| crystal | symmetry | system | method | net moment [μB per atom] |
|---|---|---|---|---|
| YFeF6 | Fm-3m, #225 | (001) face, 8.2 Å film | r²SCAN | 0.6 |
| MnPdS2 | R-3m | (11-20) surface, 6.2 Å film | HSE | 0.8 |
| UCuGa | P63/mmc, #194 | (11-20) face, 6.9 Å film | r²SCAN | 1.0 |
| FePt4Pd | P4/mmm, #123 | (110) face, 7.7 Å film | LDA | 0.6 |